Calculations on C2/m CuAl(11-2)/Pbam Ca2SnO4(010) with r²SCAN+rVV10 yield a shortest interatomic distance across the interface of 1.75 Å and an interface dipole potential step ΔV of -0.393 eV.

With r²SCAN+rVV10 with HSE06 band edges, we obtain for P4mm PbTiO3(100) on Pm-3m BaZrO3(110) a VBM of the film relative to the substrate of 0.652 eV and a CBM of the film relative to the substrate of -1.17 eV.

Calculations on I4/mmm Bi2O2Te(103) on top of Ia-3 Mg3P2(110) with r²SCAN+rVV10 with HSE06 band edges yield a VBM of the film relative to the substrate of 0.945 eV and a CBM of the film relative to the substrate of -1.09 eV.

Calculations on Im-3m Li(110)/P6_222 TaGe2(0001), fit 3 with r²SCAN+rVV10 yield a work of separation (WoS) of 2.01 J/m2, a shortest interatomic distance across the interface of 2.52 Å and a work function difference (film minus the substrate) of -1.20 eV.

With r²SCAN with HSE06 band edges, we obtain for the Rh2Si/Ge(100) contact (remark: this method failed a lab check: a barrier's change between two contacts on one III–V crystal; this method failed a lab check: a barrier's change between two nitrides or other such compounds on Si or Ge) an electron injection barrier of 0.625 eV and a hole injection barrier of 0.0280 eV.

Calculations on monolayer MoSSe (Se side down) on Au(110) with r²SCAN+rVV10 yield an unrelaxed W_sep of 0.785 J/m2, an interfacial spacing of 2.61 Å, a contact work function of 5.07 eV and a change in vacuum level upon adsorption of the 2D material of 0.0390 eV.

With r²SCAN+rVV10, we obtain for Pnma Sb2S3(100)/R-3m CaCN2(01-12) a work of separation (WoS) of 0.351 J/m2, a shortest interatomic distance across the interface of 2.87 Å and an interface dipole potential step ΔV of 0.685 eV.

With r²SCAN+rVV10, we obtain for Pnna BiNbO4(010)/F-43m BeSe(110) a work of separation (WoS) of 0.294 J/m2, a shortest interatomic distance across the interface of 3.25 Å and an interface dipole potential step ΔV of -0.546 eV.